Computed values

When monoclinic Cu₂ZnGeTe₃S (Cm) (+3.6% strain along [010], no Poisson relaxation) is calculated with r2SCAN (remark: without LO-TO splitting), the top optical phonon is 289 cm⁻¹.